an extra Na atom in amorphous Nb2O5, charge +1, mean over cells; r2SCAN+rVV10 on r2SCAN geometries (remark: not checked against measurements; a learned potential made the glass); barrier to migrate 10 Å from its lowest site 1.39 eV
an extra O atom in amorphous Ti37Al27C36, mean over cells, most stable site half filled in equilibrium with ideal triplet O2 gas; RPBE on rescaled r2SCAN geometries (remark: not checked against measurements; the glass itself settled at a site, which makes this unsure; a site's energy may be too low, if the glass itself settled; a most stable site has a host atom moved to another place, and a lower one may have been missed; a learned potential made the glass); log10 of the gas pressure in bar (25 °C) -125.5; log10 of the gas pressure in bar (100 °C) -98.4; log10 of the gas pressure in bar (400 °C) -50.4
IrTe2 (P-3m1), r2SCAN structure; r2SCAN + Boltzmann transport with a constant mean free path (remark: this method missed its lab check; without dispersion, so weakly bound layers or chains may lie too far apart; the mean Hall coefficient's sign depends on the scattering that is assumed); ordinary weak-field Hall coefficient at 295 K (negative if electron-like) (field along a) 2.11 ×10⁻¹⁰ m³/C; ordinary weak-field Hall coefficient at 295 K (negative if electron-like) (field along c) 3.91 ×10⁻¹⁰ m³/C; ordinary weak-field Hall coefficient at 295 K (negative if electron-like) (averaged over directions) 2.71 ×10⁻¹⁰ m³/C
the reaction (CH3)3CNH2* → CH3C(CH2)(CH3)NH2* + H* on Mo(110); optB88-vdW//rev-vdW-DF2 (remark: the same calculation in rev-vdW-DF2 missed its lab check); activation barrier from the adsorbed reactant 0.72 eV; energy of the transition state relative to the gas-phase reactant -0.68 eV
amorphous indium gallium zinc oxide with an atomic ratio of In:Ga:Zn = 2:1:1, O atom (bonded to 3 In at 2.09 to 2.14 Å), melt-quench model no. 6, without defects; LAK on r2SCAN geometries (remark: such values missed their lab check; a learned potential made the glass); quadrupole coupling C_Q of ¹⁷O 3.52 MHz
one arsenic atom incorporated substitutionally on the silicon sublattice of tetragonal MoSi2 at 2.3 Å below the Mo/Si-terminated (110) surface; r2SCAN+rVV10 on rescaled rev-vdW-DF2 geometries (remark: the same calculation in rev-vdW-DF2 missed its lab check on pure metals); substitution energy (As taken from gaseous AsH3 minus 3/2 H2, Si returned to solid Si) 0.16 eV; segregation energy (from the like site 4.5 Å deep, negative if this site is favored) -0.04 eV
La-doped HfO2/SiO2 dielectric stack on the (001) surface of silicon, model's only Si atom bonded to five O in the amorphous SiO2 on the channel's lower face in a stack; PBEsol on HSE06 geometries (remark: atoms' shifts narrowly missed their lab check; one small model of the interface; the frozen core made Si's shifts 12% too large in test molecules; includes this model's interface dipole); initial-state Si 2p binding-energy shift (relative to the mean line inside the Si) 1.92 eV
reaction CNH* → NH* + C* on Si-terminated TiSi(210) (axes b < c < a); r2SCAN+rVV10//rev-vdW-DF2 (remark: not checked against measurements; the surface itself rearranges); reaction energy (each species adsorbed separately) -0.55 eV